Computed values

Task: estimate the r2SCAN result for P substituting for N (site 1 of 5) in Ti3Cr3CN5 in P3m1 (1 in 20) (remark: not the ground state).
Answer: cell parameter a 3.014 Å, lattice constant c 14.63 Å, average bond length at the dopant site (6 nearest neighbors) 2.281 Å and relative variation of the volume per atom 2.519 %

Task: estimate the r2SCAN result for Ti6VMoC4 in R3m.
Answer: cell parameter a 6.001 Å and lattice constant c 14.69 Å

Q: What does r2SCAN give for Ru substituting for Al in wurtzite AlN in P63mc (1 in 36)?
A: The cell parameter a is 3.119 Å, the lattice constant c is 4.972 Å, the average bond length at the dopant site (4 nearest neighbors) is 2.043 Å and the relative variation of the volume per atom is 0.631 %.

Q: What does r2SCAN give for monoclinic K2S4SrZn2 in C2/m?
A: The cell parameter a is 15.73 Å, the b-axis lattice constant is 4.026 Å and the lattice constant c is 7.952 Å.

Q: What does r2SCAN give for Zr substituting for Nb in CrTa2NbC4 in R3m (1 in 4)?
A: The cell parameter a is 3.152 Å, the lattice constant c is 30.07 Å, the average bond length at the dopant site (6 nearest neighbors) is 2.276 Å and the relative variation of the volume per atom is 1.036 %.

Task: estimate the r2SCAN result for Au on the Pt site (site 1 of 7) in monoclinic Pt7Ru5 in Cm (substitution level 1/21).
Answer: cell parameter a 11.68 Å, b-axis lattice constant 3.847 Å, lattice constant c 8.709 Å, average bond length at the dopant site (12 nearest neighbors) 2.793 Å and relative variation of the volume per atom 0.407 %

Q: What does r2SCAN give for Pt on the W site in monoclinic tungsten diarsenide in C2/m (Pt doping level: 16.7%)?
A: The cell parameter a is 9.081 Å, the b-axis lattice constant is 3.447 Å, the lattice constant c is 7.689 Å, the average bond length at the dopant site (11 nearest neighbors) is 2.909 Å and the relative variation of the volume per atom is 2.212 %.

Task: estimate the r2SCAN result for orthorhombic N2ScY in Cmmm.
Answer: cell parameter a 4.724 Å, b-axis lattice constant 14.07 Å and lattice constant c 4.724 Å

Q: What does r2SCAN give for P on the C site in rhombohedral CSc5 in R-3m (substitution level 1/4)?
A: The cell parameter a is 3.367 Å, the lattice constant c is 40.87 Å, the average bond length at the dopant site (6 nearest neighbors) is 2.471 Å and the relative variation of the volume per atom is 3.283 %.

Q: What does r2SCAN give for Si on the Sn site (site 1 of 2) in tetragonal GeSn in P-4m2 (substitution level 1/16)?
A: The cell parameter a is 4.305 Å, the lattice constant c is 12.23 Å, the average bond length at the dopant site (4 nearest neighbors) is 2.539 Å and the relative variation of the volume per atom is -1.829 %.

Q: What does r2SCAN give for Zn on the W site in tetragonal tungstia in P4/ncc (substitution level 1/8)?
A: The cell parameter a is 5.478 Å, the lattice constant c is 7.530 Å, the average bond length at the dopant site (5 nearest neighbors) is 1.991 Å and the relative variation of the volume per atom is 4.324 %.

Q: What does HSE06 give for Sn substituting for Bi in SrBi2Al2O7 in R32 (1 in 8)?
A: The cell parameter a is 5.440 Å, the lattice constant c is 23.48 Å, the average bond length at the dopant site (3 nearest neighbors) is 1.966 Å and the relative variation of the volume per atom is 0.087 %.